Calculated properties

As measured, CuCl (F-43m) has a formation enthalpy of -31.4 kcal/mol (298 K). Calculations on CuCl (copper chloride) [Pm-3m] with PBE+D3(BJ) yield a formation energy per atom of -0.04 eV/atom.

Calculations on ScInAl2N4 (scandium indium aluminum nitride) [Ama2] with PBE yield a formation energy per atom of -0.97 eV/atom.

Calculations on BaNbSb2 (barium niobium antimonide) [I4/mmm] with SevenNet-l3i5 (machine-learned potential) yield a formation energy per atom of -0.53 eV/atom.

Calculations on W2Ti [I4/mmm] with SevenNet-0 (machine-learned potential) yield a formation energy per atom of -0.28 eV/atom.

With MACE-MPA-0 (machine-learned potential), we obtain for Na3PS2Se2 [Cc] (P1 order) (remark: doubtful: the cells may differ in a second way, such as a distortion that only some of them made, so their differences needn't come from the stated change) a formation energy per atom of -0.83 eV/atom.

Calculations on a sheet of VSnSe4 with vdW-DF-cx (remark: doubtful: it includes the strain energy of another functional's geometry) yield a formation energy per atom of -0.39 eV/atom.

Calculations on Zr3SiO8 [P2/m] with LAK (remark: doubtful: it includes the strain energy of another functional's geometry) yield a formation energy per atom of -3.41 eV/atom.

With PET-OMAD-S (machine-learned potential), we obtain for ZrTa2C3 [P21/m] a formation energy per atom of -0.83 eV/atom.

With PBE, we obtain for Na6CO [P-6m2] a formation energy per atom of 0.16 eV/atom.

With PET-OMAD-S (machine-learned potential), we obtain for WMoN2 (tungsten molybdenum nitride) [P3m1] a formation energy per atom of -0.51 eV/atom.

With PET-OMat-S (machine-learned potential), we obtain for intermetallic Pt2Cu2InAl [P-6m2] a formation energy per atom of -0.38 eV/atom.

With PBE+U, we obtain for K2Co6O7 (potassium cobalt oxide) [Pnnm] a formation energy per atom of -1.33 eV/atom.

Experimentally, Al2O3 (Pna21) has a formation enthalpy of -1662 kJ/mol (κ, 298.15 K). With PBE, we obtain for kappa-Al2O3 a formation energy per atom of -3.00 eV/atom.

With MACE-MPA-0 (machine-learned potential), we obtain for intermetallic Fe4Co3Pt [P4/mmm] a formation energy per atom of -0.06 eV/atom.

Calculations on intermetallic Mo6PtAl [P-4m2] with SevenNet-0 (machine-learned potential) yield a formation energy per atom of -0.26 eV/atom.

With r2SCAN, we obtain for La2HfN2S2 [P-6m2] a formation energy per atom of -1.68 eV/atom.

Calculations on PdNiB (palladium nickel boride) [Pmn2_1] with SevenNet-l3i5 (machine-learned potential) yield a formation energy per atom of -0.18 eV/atom.

Calculations on Pb2HfTiO6 (lead hafnium titanium oxide) [P4mm] with SevenNet-0 (machine-learned potential) yield a formation energy per atom of -2.48 eV/atom.

Calculations on HfGeSi [F222] with r2SCAN yield a formation energy per atom of -0.44 eV/atom.

With revPBE, we obtain for In4AlN3As2 [R3m] a formation energy per atom of 0.03 eV/atom.

Calculations on LuSi2TaO8 [I-4m2] with r²SCAN+D3(BJ)-ATM yield a formation energy per atom of -3.26 eV/atom.

With MACE-MPA-0 (machine-learned potential), we obtain for La3Y3TaNbS14 [P1] a formation energy per atom of -1.69 eV/atom.

Calculations on SrCaAsBr [P4/mmm] with PBEsol yield a formation energy per atom of -1.54 eV/atom.

Calculations on Sc2Al3B3N8 [Pm] with LDA (remark: doubtful: it includes the strain energy of another functional's geometry) yield a formation energy per atom of -1.44 eV/atom.